Calculated properties

compound, space group, system, theory, remark, result
hexagonal TaSi2, P6_222, "bound S–vacancy pair, with the vacancy on the Ta site,, S with 5 Si and 1 Ta neighbors", r2SCAN meta-GGA, "rough, from a coarse k-mesh", relaxation volume 5.1 Å3
monoclinic HfO2, P21/c, "F on O's site next to Sc on Hf's site, in its lowest form at each charge", HSEsol, not checked against measurements, defect relaxation volume in charge state +1 at EF = E_VBM -0.5 Å3; defect relaxation volume in charge state +1 at EF = E_CBM 1.4 Å3
CuAu-I ordered InGaAs2, P-4m2, "vacancy-Si pair (V(In)–Si(In)), ordered phase of the alloy, minimum-energy defect configuration at each q", r2SCAN meta-GGA, not checked against measurements, "defect relaxation volume in charge state -1 at EF = E_VBM -41.9 Å3; defect relaxation volume in charge state -1 at EF = E_CBM -57.3 Å3; dΔE_f/dε for (001) in-plane biaxial strain (positive in tension), q = -1, εF = 0 at the VBM 235 meV/%; min ∂E_form/∂ε for uniaxial stress along tetragonal [100], tension positive, minimum taken over orientations, charge state q = -1, εF = VBM 69 meV/%; max. dE_f/dε over orientations (uniaxial stress ∥ [100], tetragonal cell, tensile ε > 0, q = -1, EF = E_VBM) 162 meV/%"
diamond cubic Si, Fd-3m, "Zn-Al pair (Zn(Si)–Al(Si)), lowest formation energy configuration for each q", HSE06 hybrid DFT, -, "relaxation volume of the defect with charge 0 9.5 Å3; min. slope of formation energy vs. (001) biaxial tensile strain across orientational variants of the defect, charge 0 -101 meV/%; maximum dE_f/dε over defect orientations for biaxial tensile strain in the (001) plane, charge state 0 -59 meV/%; lowest slope of formation energy vs. tensile strain among defect orientations, uniaxial stress along [110], charge 0 -112 meV/%; highest slope of formation energy vs. tensile strain among defect orientations, uniaxial stress along [110], charge 0 17 meV/%"
monoclinic ZrO2, -, "Ta-Cl pair (Ta(Zr)–Cl(O)), lowest formation energy configuration for each q", DD-r²SCAN, not checked against measurements, "defect relaxation volume in charge state -2 at EF = E_VBM 10.1 Å3; defect relaxation volume in charge state -2 at EF = E_CBM 9.5 Å3; dΔE_f/dε for (001) in-plane biaxial strain (positive in tension), q = -2, εF = 0 at the VBM -390 meV/%; ∂E_form/∂ε for [100] uniaxial loading with free lateral relaxation, tensile strain positive, charge -2, Fermi energy at the VBM -160 meV/%"
alpha-quartz SiO2, P3_221, "Sn-F pair (Sn(Si)–F(O)), lowest formation energy configuration for each q", DD-r²SCAN, not checked against measurements, relaxation volume of the defect with charge 0 31.9 Å3
rock-salt TiC, Fm-3m, Li on Ti's site, r2SCAN meta-GGA, not checked against measurements, "relaxation volume 0.9 Å3; rate of change of formation energy with (001) in-plane biaxial tensile strain -21 meV/%; dE_f/dε (uniaxial stress ∥ [100], tensile ε > 0) -9 meV/%"
zinc-blende AlAs, F-43m, "vacancy-Ga pair (V(Al)–Ga(Al)), in the lowest-lying minimum on its diffusion path", DFT (PBEsol), a rival form or path lies close; not checked against measurements, defect relaxation volume in charge state -3 at EF = E_VBM -14.8 Å3; defect relaxation volume in charge state -3 at EF = E_CBM -3.6 Å3
Nb2N, P-31m, "F trapped at a vacancy of N, the lowest of the inequivalent N sites, F next to 6 Nb", r2SCAN meta-GGA, "rough, from a coarse k-mesh", relaxation volume 4.4 Å3
orthorhombic Si2N2O, Cmc2_1, "O-Al pair (O(N)–Al(Si)), lowest formation energy configuration for each q", HSE06 hybrid DFT, not checked against measurements, defect relaxation volume in charge state +1 at EF = E_VBM 1.6 Å3; defect relaxation volume in charge state +1 at EF = E_CBM 10.9 Å3
cubic ZrN, Fm-3m, "bound O–vacancy pair, with the vacancy on the Zr site,, O with 3 Zr and 4 N neighbors", r2SCAN meta-GGA, "rough, from a coarse k-mesh", relaxation volume 5.8 Å3
rhombohedral perovskite LaAlO3, -, "Ca incorporated on the La sublattice (Ca(La)), lowest formation energy configuration for each q", HSEsol, "rough, as the host's stress is far from linear; not checked against measurements", "defect relaxation volume in charge state -1 at EF = E_VBM -1.9 Å3; defect relaxation volume in charge state -1 at EF = E_CBM -0.1 Å3; dΔE_f/dε for (001) in-plane biaxial strain (positive in tension), q = -1, εF = 0 at the VBM 43 meV/%; ∂E_form/∂ε for [100] uniaxial loading with free lateral relaxation, tensile strain positive, charge -1, Fermi energy at the VBM 8 meV/%"